First-principles data

| Crystal | System | Functional | Result |
|---|---|---|---|
| transition state of the gas-phase ligand exchange TaH3Cp2 + AlCl3 → TaH3CpCl + AlCpCl2 | spin multiplicity 1, reaction step 1/2 | ωB97X-D3(BJ) | imaginary frequency ν‡ (absolute value) 87 cm⁻¹; total Hirshfeld charge of the reactant 1 fragment 0.26 e |
| first transition state in the aqueous cleavage of the In-O bond of [In(OH)3-OSi(OH)3]⁻ (a cluster model of a silicate of In) by H2O2 (keeping its O-O bond) | 3 further explicit waters, etchant at 1 mol/L, a path on which the metal first binds the new group; at this point: In-O forms | B3LYP-D4/C-PCM | imaginary frequency (absolute value) 40 cm⁻¹; attack angle relative to the bond to the leaving group 91 deg |
| SiBr2(NH2)2 + NH3 → SiBr(NH2)3 + HBr protolysis transition state in the gas phase | on the singlet potential energy surface | ωB97X-D3(BJ) | imaginary frequency ν‡ (absolute value) 151 cm⁻¹; total Hirshfeld charge of the reactant 1 fragment -0.14 e |
| SiF(OCH3)3 + CH3OH → Si(OCH3)4 + HF protolysis transition state in the gas phase | on the singlet potential energy surface | ωB97X-D3(BJ) | imaginary frequency ν‡ (absolute value) 464 cm⁻¹; total Hirshfeld charge of the reactant 1 fragment -0.21 e |
| the transition state of the gas-phase protolysis Ta(CH3O)I4 + CH3OH → Ta(CH3O)2I3 + HI | singlet path | ωB97X-D3(BJ) | imaginary frequency ν‡ (absolute value) 648 cm⁻¹; total Hirshfeld charge of the reactant 1 fragment 0.01 e |
| transition state of the gas-phase abstraction Ni(Me-amd)2 + OH → Ni(CH3NC(CH2)NCH3)(Me-amd) + H2O | doublet path; Me-amd: N,N'-dimethylacetamidinate | ωB97X-D3(BJ) | imaginary frequency ν‡ (absolute value) 1303 cm⁻¹; internuclear distance R(Ni–O) of the additional bond between the two reactant fragments 2.07 Å; Ni-O MBO (additional reactant–reactant bond) 0.47; total Hirshfeld charge of the reactant 1 fragment 0.16 e; net spin population on the first reactant fragment 0.90 |
| the transition state of the gas-phase silylation W((CH3)3CN)2(N(CH3)2)2 + SiH4 → W((CH3)3CN)2(N(CH3)2)(SiH3) + HN(CH3)2 | singlet path | ωB97X-D3(BJ) | imaginary frequency ν‡ (absolute value) 554 cm⁻¹; total Hirshfeld charge of the reactant 1 fragment 0.39 e |
| the transition state of the gas-phase protolysis ZrF4 + HN(CH3)2 → Zr(N(CH3)2)F3 + HF | singlet path | ωB97X-D3(BJ) | imaginary frequency ν‡ (absolute value) 175 cm⁻¹; total Hirshfeld charge of the reactant 1 fragment -0.15 e |
| transition state of the gas-phase protolysis PtH(CH3)(cod) + H2 → PtH2(cod) + CH4 | singlet path, step 1 of 2; cod: 1,5-cyclooctadiene | ωB97X-D3(BJ) | imaginary frequency ν‡ (absolute value) 591 cm⁻¹; internuclear distance R(Pt–H) of the additional bond between the two reactant fragments 1.66 Å; Pt-H MBO (additional reactant–reactant bond) 0.54; total Hirshfeld charge of the reactant 1 fragment 0.02 e |
| TS for the homogeneous vapor-phase exchange of ligands that converts TaH(CH3)2Cl2 and AlH3 into TaH2(CH3)Cl2 and AlH2(CH3) | spin multiplicity 1, reaction step 2/2 | ωB97X-D3(BJ) | imaginary frequency ν‡ (absolute value) 128 cm⁻¹; internuclear distance R(Ta–Al) of the additional bond between the two reactant fragments 2.90 Å; Ta-Al MBO (additional reactant–reactant bond) 0.31; total Hirshfeld charge of the reactant 1 fragment 0.10 e |
| TS for the homogeneous vapor-phase exchange of ligands that converts TiF4 and TiCl4 into TiClF3 and TiCl3F | spin multiplicity 1, reaction step 1/2 | ωB97X-D3(BJ) | imaginary frequency ν‡ (absolute value) 25 cm⁻¹; total Hirshfeld charge of the reactant 1 fragment -0.08 e |
| TS for the homogeneous vapor-phase exchange of ligands that converts NbBr5 and BCl3 into NbBr4Cl and BBrCl2 | spin multiplicity 1, reaction step 1/2 | ωB97X-D3(BJ) | imaginary frequency ν‡ (absolute value) 106 cm⁻¹; total Hirshfeld charge of the reactant 1 fragment 0.05 e |
| transition state of the gas-phase ligand exchange Cu(iPr-amd) + SiH(CH3)3 → CuH + Si(CH3)3(N(C(CH3)(NCH(CH3)2))(CH(CH3)2)) | singlet path; iPr-amd: N,N'-diisopropylacetamidinate | ωB97X-D3(BJ) | imaginary frequency ν‡ (absolute value) 170 cm⁻¹; internuclear distance R(Cu–Si) of the additional bond between the two reactant fragments 2.35 Å; Cu-Si MBO (additional reactant–reactant bond) 0.55; total Hirshfeld charge of the reactant 1 fragment 0.18 e |
| WO(CH3O)F3 + CH3OH → WO(CH3O)2F2 + HF protolysis transition state in the gas phase | on the singlet potential energy surface | ωB97X-D3(BJ) | imaginary frequency ν‡ (absolute value) 566 cm⁻¹; total Hirshfeld charge of the reactant 1 fragment -0.11 e |
| the transition state of the gas-phase abstraction Cu(P(CH3)3)(acac) + CH3 → Cu(P(CH2)(CH3)2)(acac) + CH4 | doublet path; acac: acetylacetonate | ωB97X-D3(BJ) | imaginary frequency ν‡ (absolute value) 1852 cm⁻¹; total Hirshfeld charge of the reactant 1 fragment -0.01 e; net spin population on the first reactant fragment 0.50 |
| first transition state in the aqueous cleavage of the Sn-O bond of Sn(CH3)(OH)2-OSn(OH)2CH3 (a cluster model of a tin-oxo resist) by HBr | 3 further explicit waters, etchant at 1 mol/L, its parts already together, a path on which the metal first binds the new group; at this point: Sn-Br forms | B3LYP-D4/C-PCM | imaginary frequency (absolute value) 32 cm⁻¹ |
| transition state of the gas-phase protolysis Rh(C2H4)2Cp + PH3 → Rh(C2H4)2(PH2) + CpH | on the singlet potential energy surface | ωB97X-D3(BJ) | imaginary frequency ν‡ (absolute value) 1159 cm⁻¹; total Hirshfeld charge of the reactant 1 fragment 0.00 e |
| transition state of the gas-phase protolysis WH2Cp2 + H2O2 → WH(OOH)Cp2 + H2 | on the singlet potential energy surface | ωB97X-D3(BJ) | imaginary frequency ν‡ (absolute value) 868 cm⁻¹; internuclear distance R(W–H) of the additional bond between the two reactant fragments 2.43 Å; W-H MBO (additional reactant–reactant bond) 0.14; total Hirshfeld charge of the reactant 1 fragment 0.35 e |
| oxidative addition (OA) saddle point of the gas-phase reaction IrCl3 + Si2H6 → Ir(SiH3)2Cl3 | on the triplet potential energy surface | ωB97X-D3(BJ) | imaginary frequency ν‡ (absolute value) 281 cm⁻¹; internuclear distance R(Ir–H) of the additional bond between the two reactant fragments 1.96 Å; Ir-H MBO (additional reactant–reactant bond) 0.24; total Hirshfeld charge of the reactant 1 fragment -0.28 e; net spin population on the first reactant fragment 1.66 |
| TaCl2F3 + HCl → TaCl3F2 + HF protolysis transition state in the gas phase | on the singlet potential energy surface | ωB97X-D3(BJ) | imaginary frequency ν‡ (absolute value) 611 cm⁻¹; total Hirshfeld charge of the reactant 1 fragment -0.05 e |
| Al(C2H5)3 + PH3 → Al(C2H5)2(PH2) + C2H6 protolysis transition state in the gas phase | on the singlet potential energy surface | ωB97X-D3(BJ) | imaginary frequency ν‡ (absolute value) 1257 cm⁻¹; internuclear distance R(Al–H) of the additional bond between the two reactant fragments 1.71 Å; Al-H MBO (additional reactant–reactant bond) 0.23; total Hirshfeld charge of the reactant 1 fragment 0.00 e |
| TS for the homogeneous vapor-phase exchange of ligands that converts WH(O)Cl3 and SiH4 into WH2(O)Cl2 and SiH3Cl | on the singlet potential energy surface | ωB97X-V | imaginary frequency ν‡ (absolute value) 204 cm⁻¹; internuclear distance R(W–Si) of the additional bond between the two reactant fragments 3.11 Å; W-Si MBO (additional reactant–reactant bond) 0.22; total Hirshfeld charge of the reactant 1 fragment -0.06 e |
| transition state of the gas-phase protolysis Ir(hfac)(CO)2 + N2H4 → Ir(NH2NH)(CO)2 + Hhfac | singlet path, step 2 of 2; Hhfac: hexafluoroacetylacetone (enol), hfac: hexafluoroacetylacetonate | ωB97X-D3(BJ) | imaginary frequency ν‡ (absolute value) 580 cm⁻¹; total Hirshfeld charge of the reactant 1 fragment -0.33 e |
| first-order saddle point along the gas-phase abstraction path from Ga(C2H5)3 + CH3 to Ga(CH3CH)(C2H5)2 + CH4 | doublet pathway | ωB97X-D3(BJ) | imaginary frequency ν‡ (absolute value) 1564 cm⁻¹; total Hirshfeld charge of the reactant 1 fragment 0.02 e; net spin population on the first reactant fragment 0.45 |